Calculated properties

Crystal	Symmetry	Method	Result
Ga8Ir3La3	Immm, no. 71	DFT-r2SCAN	real part of the dielectric function at 633 nm 5.1; ε2 at 633 nm 26
C8H16CuN2O5	Pmmn	r2SCAN+rVV10	density 1.90 g/cm^3
CH6MnN10	P2_1/c, no. 14	r2SCAN+rVV10	modulus of elasticity in shear 7.3 GPa; modulus of elasticity 19.4 GPa; Poisson's ratio (μ) 0.34; density 1.85 g/cm^3; hydrostatic bulk modulus 19.1 GPa; elastic anisotropy index Aᵁ 2.8
BiSn2Au	R3m, no. 160	r2SCAN+rVV10	mean net atomic charge of Au from Bader analysis -0.87 e; mean net atomic charge of Sn from Bader analysis 0.46 e; mean net atomic charge of Bi from Bader analysis -0.06 e
Ca2Cu3AuGa4	P-4m2	DFT-r2SCAN	interband contribution to ε2 at 0.5 eV 95; interband contribution to ε2 at 0.75 eV 49; interband contribution to ε2 at 1 eV 29; interband contribution to ε2 at 1.25 eV 20; interband contribution to ε2 at 1.5 eV 19; interband contribution to ε2 at 2 eV 13
AuLa8Ge5	I-4, no. 82	DFT-r2SCAN	V/N 29 Å3/atom
Zn6Sc2Y	P6/mmm, no. 191	DFT-r2SCAN	bulk modulus B0 81 GPa
Rh2Co5	C2/c, no. 15	DFT-r2SCAN	ρλ product along the least favorable axis 11.9 ×10⁻¹⁶ Ω m²; transport spin polarization 41 %